Computed values

Q: What does r2SCAN meta-GGA give for a single La interstitial in low-density amorphous SiO₂ (charge +1, mean over cells' lowest sites) (remark: this method missed its lab check; the glass is a bond-switching model)?
A: The d_NN of La is 2.11 Å.

Task: estimate the r2SCAN meta-GGA result for an interstitial La atom in amorphous hydrogenated silicon carbonitride, a-SiCN:H, containing 21 at.% H (charge +1, mean over cells' lowest sites) (remark: this method missed its lab check; the glass is a bond-switching model; the guest binds to a flaw of the glass in some cells).
Answer: d_NN of La 2.33 Å